DFT results

Crystal & Symmetry & System & Functional & Remark & Result \\
\hline
SnPt$_{2}$ & I4/mmm, No. 139 & (100) surface, slab thickness = 3.9 Å & r2SCAN & - & average nearest-neighbor distance ⟨d$_{NN}$⟩ 2.577 angstrom; film thickness t from the outermost nuclear positions 2.133 angstrom; minimum nearest-neighbour distance 2.577 angstrom \\
Mo$_{7}$V$_{5}$ & C2/m, No. 12 & (100) surface, slab thickness = 12.9 Å & r2SCAN & - & average nearest-neighbor distance ⟨d$_{NN}$⟩ 2.605 angstrom; film thickness t from the outermost nuclear positions 10.81 angstrom; minimum nearest-neighbour distance 2.540 angstrom \\
Al$_{2}$In$_{2}$AsSb$_{3}$ & P1, No. 1 & (010) surface, slab thickness = 11.0 Å & HSE06 & - & average nearest-neighbor distance ⟨d$_{NN}$⟩ 2.606 angstrom; film thickness t from the outermost nuclear positions 9.653 angstrom; minimum nearest-neighbour distance 2.448 angstrom \\
Al2BP3 & Imm2 & (100) surface, 5.4 Å film & HSE06 & - & average nearest-neighbor distance ⟨d$_{NN}$⟩ 2.094 angstrom; film thickness t from the outermost nuclear positions 4.035 angstrom; minimum nearest-neighbour distance 1.921 angstrom \\
Si4CGe3 & I-42m & (100) surface, 5.2 Å film & r2SCAN & - & average nearest-neighbor distance ⟨d$_{NN}$⟩ 2.118 angstrom; film thickness t from the outermost nuclear positions 3.451 angstrom; minimum nearest-neighbour distance 1.934 angstrom \\
V$_{2}$Se & P4/nmm, No. 129 & 2D sheet, 2-layer stack & r2SCAN+D3(BJ) & - & average nearest-neighbor distance ⟨d$_{NN}$⟩ 2.537 angstrom; thickness between the outermost atoms 16.12 angstrom; average spacing between adjacent layers 9.498 angstrom \\
BiZnTi & I4/mmm, No. 139 & (001) surface, slab thickness = 13.7 Å & r2SCAN & - & average nearest-neighbor distance ⟨d$_{NN}$⟩ 2.800 angstrom; film thickness t from the outermost nuclear positions 11.36 angstrom; minimum nearest-neighbour distance 2.685 angstrom \\
CuCo & R$\bar{3}$m, No. 166 & (10$\bar{1}$1) surface, slab thickness = 6.4 Å & PBEsol & - & average nearest-neighbor distance ⟨d$_{NN}$⟩ 2.411 angstrom; film thickness t from the outermost nuclear positions 5.730 angstrom; minimum nearest-neighbour distance 2.363 angstrom \\
PtNiO2 & R-3m & (11-20) surface, 4.3 Å film & PBEsol & not the ground state & average nearest-neighbor distance ⟨d$_{NN}$⟩ 1.885 angstrom; film thickness t from the outermost nuclear positions 2.827 angstrom; minimum nearest-neighbour distance 1.862 angstrom \\
Al$_{3}$Co & P6$_{3}$/mmc, No. 194 & (0001) surface, slab thickness = 11.2 Å & r2SCAN & - & average nearest-neighbor distance ⟨d$_{NN}$⟩ 2.424 angstrom; film thickness t from the outermost nuclear positions 9.944 angstrom; minimum nearest-neighbour distance 2.376 angstrom \\
TiCo3 & P63/mmc & (0001) surface, 10.3 Å film & r2SCAN & doubtful & average nearest-neighbor distance ⟨d$_{NN}$⟩ 2.468 angstrom; film thickness t from the outermost nuclear positions 8.427 angstrom; minimum nearest-neighbour distance 2.411 angstrom \\
TaNbWMo & P4mm & (110) surface, 4.5 Å film & r2SCAN & - & average nearest-neighbor distance ⟨d$_{NN}$⟩ 2.649 angstrom; film thickness t from the outermost nuclear positions 2.195 angstrom; minimum nearest-neighbour distance 2.640 angstrom \\
sellaite (magnesium difluoride) & - & (110) surface, slab thickness = 13.1 Å & HSE06 & - & average nearest-neighbor distance ⟨d$_{NN}$⟩ 1.954 angstrom; film thickness t from the outermost nuclear positions 12.50 angstrom; minimum nearest-neighbour distance 1.893 angstrom \\
ScZn2 & P6/mmm & (11-20) surface, 8.6 Å film & r2SCAN & - & average nearest-neighbor distance ⟨d$_{NN}$⟩ 2.635 angstrom; film thickness t from the outermost nuclear positions 6.530 angstrom; minimum nearest-neighbour distance 2.457 angstrom \\
Hf$_{4}$MgN$_{5}$ & I4/m, No. 87 & (001) surface, slab thickness = 8.9 Å & r2SCAN & - & average nearest-neighbor distance ⟨d$_{NN}$⟩ 2.160 angstrom; film thickness t from the outermost nuclear positions 6.811 angstrom; minimum nearest-neighbour distance 2.062 angstrom \\
RhMo & P4/mmm, No. 123 & (110) surface, slab thickness = 7.7 Å & r2SCAN & - & average nearest-neighbor distance ⟨d$_{NN}$⟩ 2.602 angstrom; film thickness t from the outermost nuclear positions 5.647 angstrom; minimum nearest-neighbour distance 2.570 angstrom \\